Simulation summary

compound; space group; case; theory; result
InGaBP3; Cm; (010) surface, 9.1 Å film; HSE; calculated bandgap 1.64 eV
Ca2Zn2Bi3; P-1; neutral Bi interstitial, 28-atom cell; GGA-PBEsol; DOS within ~0.4 eV of E_F 0.316 states/eV per atom